BaFe2Te3 (space group Cmcm, No. 63) by PBEsol -> density of states within about 0.4 eV of the Fermi level 0.684 states/eV per atom, spin polarisation near the Fermi level -6.48 %, largest spin moment on one atom 2.952 μB
TaNbW2O8 (space group Pm, No. 6), +2% [001] uniaxial strain by PBEsol -> density of states within about 0.4 eV of the Fermi level 0.393 states/eV per atom, energy relative to the unstrained cell 2.435 meV/atom, uniaxial stress, positive in tension 3.695 GPa
SrHfMn2Ga10 (space group Pmmm), +2.4% biaxial strain in the (001) plane by LDA -> density of states within about 0.4 eV of the Fermi level 0.626 states/eV per atom, energy relative to the unstrained cell 11.89 meV/atom, mean in-plane stress, positive in tension 4.500 GPa
Ni8Ge3Si (space group Imm2) by r2SCAN -> density of states within about 0.4 eV of the Fermi level 0.511 states/eV per atom